Formula; Functional; Remark; Electron barrier from the lower sheet into the upper [eV]
AlOCl/SiH bilayer; r²SCAN+rVV10 with HSE06 band edges; -; 1.27
YOBr on WTeS; r²SCAN+rVV10 with HSE06 band edges; -; 2.25
BiOBr on MoTe2; r²SCAN+rVV10 with HSE06 band edges; -; -1.12
PbI2/WSi2N4 bilayer; r²SCAN+rVV10 with HSE06 band edges; -; -1.30
TiNBr on WSi2N4; r²SCAN+rVV10 with HSE06 band edges; unreliable, as it has next to no gap; -1.95
SrFI/WSe2 bilayer; r²SCAN+rVV10 with HSE06 band edges; -; 1.73
ZrNCl/SnS bilayer; r²SCAN+rVV10 with HSE06 band edges; unreliable, as it has next to no gap; -1.58
PtS2/PtTeS bilayer; r²SCAN+rVV10 with HSE06 band edges; -; 0.922